NiPO4 (nickel(III) phosphate) (space group Pnma) was studied in r2SCAN+U, where its mean phonon frequency (Ni) equals 251 cm-1, its mean phonon frequency (P) equals 571 cm-1 and its mean phonon frequency (O) equals 497 cm-1.
Within DFT-r2SCAN, apatite-type Sr5V3O12Br is found to have a static dielectric constant of 10.8.